Computed values

| compound | space group | case | theory | remark | result |
|---|---|---|---|---|---|
| VPd7 | I4/mmm | (100) surface, 3.9 Å film | HSE06 | - | workfunction 4.73 eV |
| Ag$_{9}$Al$_{2}$Sn | P4/mmm | Fe atom occupying an Al lattice site (FeAl), 1 in 4 | PBEsol | - | N(E) within ~0.4 eV of E$_{F}$ 0.403 states/eV per atom; spin polarization near E$_{F}$ -27.20 %; cell spin magnetic moment 3.151 μ_B; maximum local spin moment 3.048 μ_B |
| ordered Hf$_{0.5}$Zr$_{0.5}$Zn$_{2}$ | F$\bar{4}$3m | Ti atom occupying a Hf lattice site (TiHf), 1 in 4 | r2SCAN+rVV10 | - | N(E) within ~0.4 eV of E$_{F}$ 0.442 states/eV per atom; spin polarization near E$_{F}$ -8.63 %; cell spin magnetic moment 8.899 μ_B; maximum local spin moment 1.502 μ_B |
| Co$_{3}$PdNi$_{2}$ | P4/mmm | - | EAM (force field) | without LO-TO splitting | highest-frequency Γ mode without LO–TO splitting 303 cm-1 |
| Fe$_{5}$WSi$_{4}$ | P4/mmm | (110)-oriented surface, 5.8 Å film | HSEsol | - | theoretical VBM–CBM gap 0.00 eV |
| copper zinc tin sulphide (Cu$_{2}$ZnSnS$_{4}$) | I$\bar{4}$2m | Se atom occupying a Zn lattice site (SeZn), 1 in 4 | MS-PBEl | - | theoretical max. energy gap near E$_{F}$ 0.419 eV; theoretical E$_{LUMO}$ − E$_{HOMO}$ 0.419 eV |
| Y2Sc3AlN6 | C2 | Mg substituting for Sc (site 2 of 3), 1 in 12 | HSE06 | doubtful: it includes the strain energy of another functional's geometry | substitution energy E$_{sub}$ 3.96 eV |
| ordered Ag$_{2}$HgSi$_{0.5}$Ge$_{0.5}$Se$_{2}$Te$_{2}$ | C2 | - | HSE12s | doubtful: it includes the strain energy of another functional's geometry | ΔH$_{mix}$ relative to Ag$_{2}$HgGeSe$_{2}$Te$_{2}$ (C2) and Ag$_{2}$HgSiSe$_{2}$Te$_{2}$ (C2) 0.633 meV/atom |